First-principles data

Task: estimate the r2SCAN+SOC result for the (001) surface of Ba4PtP (C2/c) (9.5 Å film).
Answer: calculated VBM–CBM gap 0.00 eV

Task: estimate the HSE06 result for a neutral Cr-on-Ta antisite (site 1 of 3) in Ta2CrC3 (P-3m1) (48-atom cell, from the pure elements) (remark: doubtful: it includes the strain energy of another functional's geometry).
Answer: E_f 2.12 eV